Simulation summary

r2SCAN meta-GGA gives LaNiOP in P4/nmm a net magnetization of 0.00 Bohr magnetons per atom.
HSE06 hybrid DFT predicts that Pd2RbS3 in R-3m has a computed energy gap of 1.79 eV.
HSE06 with spin-orbit coupling predicts that Cd3O7Pb2 in Cmc2_1 has a computed energy gap of 0.75 eV.
r2SCAN meta-GGA predicts that OsReTaTi in R-3m has an E_form of -0.63 eV/atom.
HSE06 hybrid DFT gives LiTiPdIn in F-43m a computed energy gap of 0.83 eV.
DFT-LDA gives PaPtSe in P4/nmm a theoretical density of 13.66 g cm⁻³, an E_hull (compound itself excluded from the hull) of 16 meV/atom and a density of states at the Fermi level of 1.38 per eV per atom.
r2SCAN+rVV10 predicts that NiGa2S4 in P-3m1 has an interlayer sliding barrier of 1.50 meV Å⁻² and a sliding energy barrier (higher value if there are two interlayer gaps) of 1.50 meV Å⁻².
r2SCAN meta-GGA predicts that the (121) face of Mg2Re4Si5 in Ibam has a WF of 4.14 eV.
DFT (PBEsol) gives AgGe2O12Sc2Sr2V in I4_1/acd a theoretical density of 4.89 g cm⁻³ and an E_hull (compound itself excluded from the hull) of 33 meV/atom.
vdW-DF-cx predicts that Al4Si in I4/mmm has a net magnetization of 0.00 Bohr magnetons per atom.
r2SCAN meta-GGA gives Ba11FH24KO3Ru4 in Pm an E_form of -1.02 eV/atom.
HSE06 hybrid DFT predicts that Al3AuK2Te6 in C2/c has a computed Eg (direct) of 2.44 eV.